Simulation summary

With r2SCAN+rVV10, we obtain for a free-standing (101) film of 8 cation layers cut from polar orthorhombic (Pca21) HfO2 (polar axis c, with 1 NH3 taken up on each face per 36 Å² cell) (remark: not checked against measurements; it may have no barrier to the lower form; sensitive to the arrangement of H; only metastable; the k-mesh can miss a band edge) an ionisation energy (polarization's positive face) of 3.65 eV, an ionisation energy (polarization's negative face) of 5.90 eV, an electron affinity (polarization's positive face) of 1.25 eV, an electron affinity (polarization's negative face) of 3.49 eV and a calculated band gap (counting any surface states) of 2.40 eV.
With one-shot HSE06 on r2SCAN+rVV10 orbitals and geometries, we obtain for an unsupported 8-cation-layer (101) slab cleaved from ferroelectric o-ZrO₂ (Pca21) (polar along c, added F⁻/H⁺ ion pairs at 1 per 37 Å² cell, anion on the positive face and cation on the negative) (remark: this method missed its lab check; sensitive to the arrangement of H; the k-mesh can miss a band edge) an ionisation energy (from the bulk band edge, polarization's positive face) of 7.60 eV and an ionisation energy (from the bulk band edge, polarization's negative face) of 6.94 eV.
With one-shot HSE06 on r2SCAN+rVV10 orbitals and geometries, we obtain for a free-standing (110) film of 3 cation layers cut from tetragonal (P42/nmc) Hf0.5Zr0.5O2 (indexed on a 3.6 × 3.6 × 5.2 Å cell, Hf and Zr in alternate planes, bare) (remark: not checked against measurements; the film left that phase as it relaxed, and what it became depends on the search; the k-mesh can miss a band edge) an ionisation energy (mean of both faces) of 8.32 eV, an electron affinity (mean of both faces) of 2.71 eV and a calculated band gap (counting any surface states) of 5.61 eV.